DFT results

r2SCAN run on La4C5Cl2 (space group #12) finished: electrons per atom (filled shells, Cl 3p) = 5.4, band centre from the Fermi level (filled shells, Cl 3p) = -5.78 eV
r2SCAN run on NaBa3PdO6 (space group #167) finished: electrons per atom (filled shells, Ba 5p) = 5.8, band centre from the Fermi level (filled shells, Ba 5p) = -10.72 eV, electrons per atom (filled shells, Pd 4d) = 7.8, band centre from the Fermi level (filled shells, Pd 4d) = -4.03 eV, electrons per atom (filled shells, O 2p) = 5.2, band centre from the Fermi level (filled shells, O 2p) = -1.63 eV
r2SCAN run on Y2CuZn4Al3 (space group #115) finished: electrons per atom (filled shells, Y 4d) = 2.4, band centre from the Fermi level (filled shells, Y 4d) = -2.00 eV, electrons per atom (filled shells, Cu 3d) = 9.7, band centre from the Fermi level (filled shells, Cu 3d) = -2.92 eV, electrons per atom (filled shells, Zn 3d) = 9.9, band centre from the Fermi level (filled shells, Zn 3d) = -7.59 eV
r2SCAN+U run on K8Co3O8 (space group #12) finished: electrons per atom (filled shells, K 3p) = 6.0, band centre from the valence band top (filled shells, K 3p) = -12.87 eV, electrons per atom (filled shells, Co 3d) = 7.0, band centre from the valence band top (filled shells, Co 3d) = -4.28 eV, electrons per atom (filled shells, O 2p) = 5.2, band centre from the valence band top (filled shells, O 2p) = -1.93 eV
r2SCAN run on Na2ScSbS4 (space group Imma) finished: electrons per atom (filled shells, Sc 3d) = 1.6, electrons per atom (filled shells, Sb 5s) = 1.9, band centre from the valence band top (filled shells, Sb 5s) = -8.01 eV, electrons per atom (filled shells, Sb 5p) = 2.2, electrons per atom (filled shells, S 3p) = 4.9, band centre from the valence band top (filled shells, S 3p) = -2.80 eV
r2SCAN run on Ba2In (space group #62) finished: electrons per atom (filled shells, Ba 5p) = 6.0, band centre from the Fermi level (filled shells, Ba 5p) = -14.25 eV, electrons per atom (filled shells, In 5s) = 1.7, band centre from the Fermi level (filled shells, In 5s) = -4.79 eV, electrons per atom (filled shells, In 5p) = 3.4, band centre from the Fermi level (filled shells, In 5p) = -0.65 eV
r2SCAN run on Li2Ba6Pb3(P4O13)2(P2O7)2 (space group #2) finished: electrons per atom (filled shells, P 3p) = 1.1, band centre from the valence band top (filled shells, P 3p) = -5.50 eV, electrons per atom (filled shells, O 2p) = 5.1, band centre from the valence band top (filled shells, O 2p) = -2.96 eV
r2SCAN run on La2Pd4InSi3 (space group #115) finished: electrons per atom (filled shells, La 5d) = 2.1, band centre from the Fermi level (filled shells, La 5d) = -2.51 eV, electrons per atom (filled shells, La 4f) = 0.2, band centre from the Fermi level (filled shells, La 4f) = -2.08 eV, electrons per atom (filled shells, Pd 4d) = 9.2, band centre from the Fermi level (filled shells, Pd 4d) = -3.72 eV
r2SCAN run on Cu6OF11 (space group #1) finished: electrons per atom (filled shells, Cu 3d) = 9.1, band centre from the valence band top (filled shells, Cu 3d) = -2.33 eV, electrons per atom (filled shells, O 2p) = 4.9, band centre from the valence band top (filled shells, O 2p) = -2.96 eV, electrons per atom (filled shells, F 2p) = 5.7, band centre from the valence band top (filled shells, F 2p) = -4.51 eV
r2SCAN run on ZrGeF6 (space group #225) finished: electrons per atom (filled shells, Zr 4d) = 1.5, band centre from the valence band top (filled shells, Zr 4d) = -4.65 eV, electrons per atom (filled shells, Ge 4s) = 1.9, band centre from the valence band top (filled shells, Ge 4s) = -3.89 eV, electrons per atom (filled shells, Ge 4p) = 0.7, band centre from the valence band top (filled shells, Ge 4p) = -5.02 eV
r2SCAN+U+rVV10 run on KTi2Br6 (space group C2/m) finished: electrons per atom (filled shells, K 3p) = 6.0, band centre from the valence band top (filled shells, K 3p) = -13.88 eV, electrons per atom (filled shells, Ti 3d) = 2.5, band centre from the valence band top (filled shells, Ti 3d) = -2.13 eV, electrons per atom (filled shells, Br 4p) = 5.5, band centre from the valence band top (filled shells, Br 4p) = -3.50 eV
r2SCAN run on Au6GaAl (space group I4/mmm) finished: electrons per atom (filled shells, Al 3p) = 2.3, band centre from the Fermi level (filled shells, Al 3p) = -4.58 eV
r2SCAN run on BaLaCu2Si2 (space group P-3m1) finished: electrons per atom (filled shells, Cu 3d) = 9.7, band centre from the Fermi level (filled shells, Cu 3d) = -3.08 eV, electrons per atom (filled shells, Si 3p) = 3.6, band centre from the Fermi level (filled shells, Si 3p) = -1.84 eV
r2SCAN run on Cs3NaZn2Sn2 (space group #6) finished: electrons per atom (filled shells, Sn 5p) = 4.0, band centre from the valence band top (filled shells, Sn 5p) = -1.11 eV
r2SCAN run on Ti3Fe2 (space group #123) finished: electrons per atom (filled shells, Ti 3d) = 2.9, band centre from the Fermi level (filled shells, Ti 3d) = -1.92 eV, electrons per atom (filled shells, Fe 3d) = 7.0, band centre from the Fermi level (filled shells, Fe 3d) = -1.97 eV
r2SCAN+rVV10 run on NiPdTe6 (space group #148) finished: electrons per atom (filled shells, Te 5p) = 4.1, band centre from the Fermi level (filled shells, Te 5p) = -3.50 eV